{"formula": "CaMg₂Sb₂(10-11) surface", "sg": "P-3m1", "case": "thickness t = 10.6 Å", "xc": "DFT-PBEsol", "ionisation energy [eV]": 4.91}
{"formula": "SnPtS₃Se", "sg": "Ima2", "case": "neutral S_Pt center, supercell size: 24 atoms, reference: pure elements", "xc": "PET-OMat-S (machine-learned potential)", "defect formation energy [eV]": 2.87}
{"formula": "Ga₂AlAs₃(11-20) surface", "sg": "P3m1", "case": "thickness t = 4.0 Å", "xc": "DFT-PBEsol", "surface formation energy [J/m²]": 0.60}
{"formula": "RbKCl₂(110) surface", "sg": "P4/mmm", "case": "thickness t = 16.4 Å", "xc": "HSE06@PBE", "CBM depth below vacuum [eV]": 1.07}